DFT results

ScGaTe2Se (Cmc21) by r2SCAN+rVV10 -> ΔE_f -1.05 eV per atom
HgBe3O4 (Pmn21) by r2SCAN+rVV10 -> ΔE_f -2.22 eV per atom
Ca2Mg7Tc(CN2)10 (P-3m1) by DFT (r2SCAN) -> ΔE_f -0.66 eV per atom
Ba2SiSb6 (C2/m) by DFT (r2SCAN) -> ΔE_f -0.52 eV per atom
LaBiHfO5 (P21/c), spin polarisation off by r2SCAN+rVV10 -> ΔE_f -3.05 eV per atom
Li2FeF4 (Pmmm) by r2SCAN+U -> ΔE_f -2.77 eV per atom
KNaPdTe2 (Cmc21) by r2SCAN+rVV10 -> ΔE_f -0.85 eV per atom
BaSrY2S5 (P21/m) by DFT (r2SCAN) -> ΔE_f -2.40 eV per atom
InGa2Ge3 (Ama2) by DFT (r2SCAN) -> ΔE_f 0.05 eV per atom
iron(II) tantalate (P-1) by r2SCAN+U+rVV10 -> ΔE_f -2.70 eV per atom
Sr2InAlO5 (P-1) by DFT (r2SCAN) -> ΔE_f -2.83 eV per atom
MnCrSiO4 (Pnma) by r2SCAN+U -> ΔE_f -2.41 eV per atom